DFT-r2SCAN predicts that the (001) IrNbGe surface (#62) has a surface energy γ of 2.52 J/m².
DFT-r2SCAN gives the (310) Ni2MgLa2 surface (#127) (spin-unpolarized) a surface energy γ of 0.97 J/m².